Computed values

lanthanum-doped ZrO2 in the polar Pca2_1 phase, La on 6.25% of cation sites with compensating V_O on 1.56% of O sites, clamped to the polar phase's (001) plane at +2% biaxial strain, in its own lowest orientation, one quasi-random Zr30La2O63 cell by r2SCAN+rVV10 → effective coordination number of La 6.5, mean bond length of La 2.407 Å, effective coordination number of Zr 6.4, mean bond length of Zr 2.149 Å, effective coordination number of O 3.2, mean bond length of O 2.155 Å
tetragonal (P42/nmc) Hf0.5Zr0.5O2 with La on 3.12% of the cation sites and P on 3.12% of the cation sites, stress-free, one quasi-random Hf15Zr15LaPO64 cell by r2SCAN+rVV10 → effective coordination number of La 7.8, mean bond length of La 2.407 Å, effective coordination number of Hf 6.4, mean bond length of Hf 2.130 Å, effective coordination number of Zr 6.6, mean bond length of Zr 2.144 Å